Computed values

Task: estimate the HSE06 on r²SCAN+rVV10 geometries result for antipolar orthorhombic (Pbca) HfO2 (clamped to the polar phase's (101) plane at -3% biaxial strain, in its own lowest orientation) (remark: not checked against measurements).
Answer: calculated band gap 6.0 eV

Q: What does rev-vdW-DF2 give for the surface reaction SiHCl_ads → SiH_ads + Cl_ads on single-crystal W(110)?
A: The Si–Cl distance in the transition state, breaking bond is 2.50 Å, the imaginary frequency of the transition state (magnitude, rigid slab) is 106 cm⁻¹, the total net Bader charge of the adsorbed species in the TS geometry is -0.67 e and the ΔZPE‡ (forward) is -0.01 eV.